DFT results

Crystal, Symmetry, Case, Method, Remark, Result, lab value
half-Heusler NiSbSc, -, "neutral Sc-on-Ni antisite defect (Sc(Ni)), 24-atom simulation cell", BLYP, -, calculated electronic gap between occupied and empty levels 0.000 eV, -
BInNP(11-20) slab, "R3m, no. 160", 8.5 Å thick, HSE06, -, CBM depth below vacuum 4.32 eV, -
Bi2Sb2Se5Te, -, sheet, PBE+D3(BJ), doubtful, ionization potential (IP) 5.82 eV, -
pyrite-type PdSe2(001) slab, -, 9.5 Å thick, MACE-MPA-0 (machine-learned potential), -, surface energy per unit area 0.19 J/m^2, -
MoReS4, Cm, "sheet, 2 layers", PBE+D3(BJ), -, cleaving energy 0.59 J/m^2, -
cubic perovskite CaO3Sn, -, -, PW91, -, bulk modulus B0 152 GPa, "CaO3Sn (GdFeO3-type perovskite, Pnma): bulk modulus 163 GPa (isothermal, from high-pressure compression)"
PtSeTe(010) slab, "Cm, no. 8", 7.8 Å thick, PBEsol, -, surface energy per unit area 0.93 J/m^2, -
B4PSb3, "P-43m, no. 215", -, PBEsol, -, calculated electronic band gap 0.75 eV, -
ordered Sc0.75In0.25N(010) slab, "P2_1/m, no. 11", 6.5 Å thick, PET-OMat-S (machine-learned potential), -, surface energy per unit area 2.10 J/m^2, -
ZrTiN2, P-6m2, -, PBEsol, doubtful, mean Fermi speed 4.292 10⁵ m/s, -
ThTl3, Pm-3m, "(111) surface, 8.2 Å film", r2SCAN+SOC, -, work function Φ 3.82 eV, -
ordered InSe0.75S0.25, -, sheet, PBE0@PBE, doubtful, ionization potential (IP) 6.79 eV, -
NiPt3Si8Ti4, "Pm, no. 6", "neutral Si vacancy (V(Si)) (next to 4 Pt and 2 Ti), 32-site supercell, all Δμ = 0 relative to the elemental phases", PBE, -, formation energy E_f 1.25 eV, -
CrGe2Te6W, "R3, no. 146", -, PBE+D3(BJ), doubtful, density of states N(E) averaged over approximately EF ± 0.2 eV 0.359 states/eV per atom; spin polarization ratio near the Fermi energy 37.65 %, -
Cu4TiS4, I-42m, -, WC, doubtful: it includes the strain energy of another functional's geometry, ΔEf -0.60 eV per atom, -
FeSi-type RuSi, P213, "(001) surface, 7.1 Å film", LDA, -, work function Φ 4.99 eV, -